Calculated properties

## keithconnite (Pd20Te7), (11-20) surface plane
r2SCAN results
surface energy: 0.78 J/m²

## L10 PtZn [P4/mmm], (101) surface
r2SCAN+rVV10 results
surface energy: 1.80 J/m²

## Heusler CuAuZn2 [Fm-3m], (221) surface
PBEsol results
surface energy: 1.24 J/m²

## SnIn2ZnAs4(101) surface [I-42m]
r2SCAN+rVV10 results
surface energy: 0.82 J/m²

## Ba2PBr(10-17) surface [R-3m]
r2SCAN+rVV10 results
surface energy: 0.47 J/m²

## chalcostibite-type copper antimony diselenide(001) surface
r2SCAN+rVV10 results
surface energy: 0.30 J/m²

## V5Si3 [I4/mcm], (114) surface
r2SCAN results
surface energy: 2.64 J/m²

## La8Sc7SbO24 [P-1], (02-3) surface
r2SCAN results
surface energy: 1.02 J/m²

## Nb2Cu3O8(001) surface [P-1]
PBEsol results
surface energy: 0.64 J/m²

## Rh3Ca2Si(10-11) surface [R-3m]
r2SCAN results
surface energy: 1.29 J/m²

## NaSr2Ga7 [C222], (010) surface
r2SCAN results
surface energy: 0.55 J/m²

## Th2S3-type Ti2O3 [Pnma], (301) surface
r2SCAN results
remark: perhaps lowered by a distortion
surface energy: 1.63 J/m²

## ordered Cd0.25Zn0.75O(11-20) surface [P3m1]
r2SCAN results
surface energy: 0.92 J/m²

## InMg2AgSe4(010) surface [Pmn21]
r2SCAN results
surface energy: 0.42 J/m²

## Ti3ON(103) surface [Imm2]
LDA results
surface energy: 1.88 J/m²

## BaAu2Bi2 [P21/m], (012) surface
r2SCAN+rVV10 results
remark: perhaps lowered by a distortion
surface energy: 0.68 J/m²

## Ti3PtN [R-3c], (11-20) surface
r2SCAN results
surface energy: 2.34 J/m²

## AlCo4Ge3(21-31) surface [R3]
PBEsol results
surface energy: 1.96 J/m²

## GaZr3N4 [Pm-3m], (110) surface
r2SCAN+rVV10 results
surface energy: 1.23 J/m²

## Sc5Si4(201) surface [Cmce]
r2SCAN results
surface energy: 1.47 J/m²

## Y2CaO2(105) surface [I4/mmm]
r2SCAN+rVV10 results
surface energy: 0.84 J/m²

## HfTi2O [Cmmm], (130) surface
r2SCAN results
surface energy: 2.30 J/m²

## GaFe15Ge4(102) surface [P4/mmm]
r2SCAN results
surface energy: 2.20 J/m²

## LaMg6Ge2 [P4/mmm], (001) surface
r2SCAN results
surface energy: 0.78 J/m²